Crystal	Symmetry	Functional	Alloy formation enthalpy from the R3m parent compounds GeSe and GeS [meV/atom]
Ge4Se3S	R3m	rev-vdW-DF2	4.003